compound	case	functional	remark	initial-state Zn 1s core-level binding energy shift relative to the Zn average in the defect-free film [eV]	initial-state Zn 1s core-level binding energy shift relative to the same atom in the defect-free structure [eV]
amorphous Ga-Zn-O with Ga:Zn = 1:5	Zn atom (bonded to 4 O; 2.48 Å from the defect) at an O vacancy holding two H (charge +2; as one H on metal and a hydroxyl; the missing O was bonded to 1 Ga and 3 Zn; nearest metals Ga at 1.8 Å, Zn at 1.9 Å, Zn at 2.5 Å, Ga at 3.2 Å and Zn at 3.2 Å)	r²SCAN	not checked against measurements; a learned potential made the glass; without the cell's charged background, about 0.2 eV higher per unit of positive charge; with the core hole its sign may differ	-0.22	0.14